Simulation summary

According to r2SCAN, Y2Pt4Al3Ge (space group P-4m2) has an interband ε2 at 3 eV of 9.5 and an interband ε2 at 5 eV of 8.0.
At the r2SCAN level, Ca4PtAg2 (space group R-3m) shows an interband ε2 at 3 eV of 6.1 and an interband ε2 at 5 eV of 3.5.
At the r2SCAN level, Sc2Ni3CuSi4 (space group P-4m2) shows an interband ε2 at 3 eV of 14 and an interband ε2 at 5 eV of 7.6.
At the r2SCAN level, YRhZn2 (space group Cmcm) shows an interband ε2 at 0.5 eV of 72, an interband ε2 at 0.75 eV of 50, an interband ε2 at 1 eV of 38, an interband ε2 at 1.25 eV of 34, an interband ε2 at 1.5 eV of 25 and an interband ε2 at 2 eV of 14.
According to r2SCAN, Nb2Pt9Ga (space group P4/mmm) has an interband ε2 at 0.5 eV of 37, an interband ε2 at 0.75 eV of 31, an interband ε2 at 1 eV of 46, an interband ε2 at 1.25 eV of 38, an interband ε2 at 1.5 eV of 32 and an interband ε2 at 2 eV of 31.
According to r2SCAN, Ca2Ga3 (space group Fdd2) has an interband ε2 at 0.5 eV of 64, an interband ε2 at 0.75 eV of 40, an interband ε2 at 1 eV of 36, an interband ε2 at 1.25 eV of 35, an interband ε2 at 1.5 eV of 34 and an interband ε2 at 2 eV of 23.
According to r2SCAN, SrIr2As2 (space group I4/mmm) has an interband ε2 at 3 eV of 11 and an interband ε2 at 5 eV of 8.2.
According to r2SCAN, LaPt2GaSi (space group P4/nmm) has an interband ε2 at 0.5 eV of 46, an interband ε2 at 0.75 eV of 57, an interband ε2 at 1 eV of 36, an interband ε2 at 1.25 eV of 27, an interband ε2 at 1.5 eV of 19 and an interband ε2 at 2 eV of 13.
According to r2SCAN, Mo15Se19 (space group R-3c) has an interband ε2 at 0.5 eV of 26, an interband ε2 at 0.75 eV of 16, an interband ε2 at 1 eV of 8.1, an interband ε2 at 1.25 eV of 5.5, an interband ε2 at 1.5 eV of 6.0 and an interband ε2 at 2 eV of 8.6.
According to r2SCAN, ScHfCo2Al4 (space group Amm2) has an interband ε2 at 3 eV of 11 and an interband ε2 at 5 eV of 9.4.
According to r2SCAN, RuIrB2 (space group P-6m2) has an interband ε2 at 3 eV of 9.8 and an interband ε2 at 5 eV of 14.
At the r2SCAN level, PtCu3Au4 (space group C2/m) shows an interband ε2 at 0.5 eV of 82, an interband ε2 at 0.75 eV of 45, an interband ε2 at 1 eV of 28, an interband ε2 at 1.25 eV of 19, an interband ε2 at 1.5 eV of 17 and an interband ε2 at 2 eV of 14.
According to r2SCAN+rVV10, La4Bi2SbN2 (space group C2/m) has an interband ε2 at 3 eV of 11 and an interband ε2 at 5 eV of 8.1.
At the r2SCAN level, HfZrC (space group P3m1) shows an interband ε2 at 0.5 eV of 29, an interband ε2 at 0.75 eV of 30, an interband ε2 at 1 eV of 30, an interband ε2 at 1.25 eV of 13, an interband ε2 at 1.5 eV of 10 and an interband ε2 at 2 eV of 13.
According to r2SCAN, Ti4Rh5Al (space group P4/mmm) has an interband ε2 at 3 eV of 19 and an interband ε2 at 5 eV of 11.
According to r2SCAN, TiVAl6 (space group P4/mmm) has an interband ε2 at 0.5 eV of 67, an interband ε2 at 0.75 eV of 48, an interband ε2 at 1 eV of 31, an interband ε2 at 1.25 eV of 23, an interband ε2 at 1.5 eV of 19 and an interband ε2 at 2 eV of 21.
At the r2SCAN level, Sr2Pt4Ga3Bi (space group P-4m2) shows an interband ε2 at 3 eV of 7.5 and an interband ε2 at 5 eV of 6.6.
According to r2SCAN, SrMg2Ge (space group P4/nmm) has an interband ε2 at 0.5 eV of 11, an interband ε2 at 0.75 eV of 15, an interband ε2 at 1 eV of 12, an interband ε2 at 1.25 eV of 17, an interband ε2 at 1.5 eV of 14 and an interband ε2 at 2 eV of 23.
At the r2SCAN level, Mo2P (space group P21/m) shows an interband ε2 at 3 eV of 24 and an interband ε2 at 5 eV of 12.
At the r2SCAN level, YCoAl5 (space group P4/mmm) shows an interband ε2 at 0.5 eV of 24, an interband ε2 at 0.75 eV of 24, an interband ε2 at 1 eV of 18, an interband ε2 at 1.25 eV of 19, an interband ε2 at 1.5 eV of 21 and an interband ε2 at 2 eV of 18.
According to r2SCAN, Y3Ni2Si4 (space group C2/m) has an interband ε2 at 0.5 eV of 64, an interband ε2 at 0.75 eV of 33, an interband ε2 at 1 eV of 30, an interband ε2 at 1.25 eV of 20, an interband ε2 at 1.5 eV of 16 and an interband ε2 at 2 eV of 11.
At the r2SCAN level, PdAsTe (space group P213) shows an interband ε2 at 3 eV of 18 and an interband ε2 at 5 eV of 5.6.
According to r2SCAN, La3ScNi8 (space group R3m) has an interband ε2 at 3 eV of 18 and an interband ε2 at 5 eV of 8.5.
At the r2SCAN level, YNi4In (space group F-43m) shows an interband ε2 at 0.5 eV of 126, an interband ε2 at 0.75 eV of 60, an interband ε2 at 1 eV of 50, an interband ε2 at 1.25 eV of 38, an interband ε2 at 1.5 eV of 29 and an interband ε2 at 2 eV of 12.
According to r2SCAN, Y4SnGe2 (space group I-42d) has an interband ε2 at 0.5 eV of 16, an interband ε2 at 0.75 eV of 20, an interband ε2 at 1 eV of 28, an interband ε2 at 1.25 eV of 33, an interband ε2 at 1.5 eV of 23 and an interband ε2 at 2 eV of 16.
At the r2SCAN+rVV10 level, La4SbSeS2 (space group P2/m) shows an interband ε2 at 0.5 eV of 67, an interband ε2 at 0.75 eV of 29, an interband ε2 at 1 eV of 11, an interband ε2 at 1.25 eV of 5.3, an interband ε2 at 1.5 eV of 3.3 and an interband ε2 at 2 eV of 2.9.
At the r2SCAN level, W2CuP3 (space group C2/m) shows an interband ε2 at 0.5 eV of 58, an interband ε2 at 0.75 eV of 47, an interband ε2 at 1 eV of 37, an interband ε2 at 1.25 eV of 32, an interband ε2 at 1.5 eV of 25 and an interband ε2 at 2 eV of 18.
At the r2SCAN level, BaRh2GeAs (space group I4mm) shows an interband ε2 at 0.5 eV of 26, an interband ε2 at 0.75 eV of 20, an interband ε2 at 1 eV of 19, an interband ε2 at 1.25 eV of 18, an interband ε2 at 1.5 eV of 15 and an interband ε2 at 2 eV of 15.
At the r2SCAN+rVV10 level, H2I3 (space group Fdd2) shows an interband ε2 at 3 eV of 0.02 and an interband ε2 at 5 eV of 0.02.
According to r2SCAN, SrIrCu (space group Imma) has an interband ε2 at 3 eV of 11 and an interband ε2 at 5 eV of 6.3.
According to r2SCAN, beta′-TaRu has an interband ε2 at 0.5 eV of 17, an interband ε2 at 0.75 eV of 15, an interband ε2 at 1 eV of 18, an interband ε2 at 1.25 eV of 20, an interband ε2 at 1.5 eV of 19 and an interband ε2 at 2 eV of 20.
According to r2SCAN, Ag5Ga4 (space group Immm) has an interband ε2 at 3 eV of 8.4 and an interband ε2 at 5 eV of 3.6.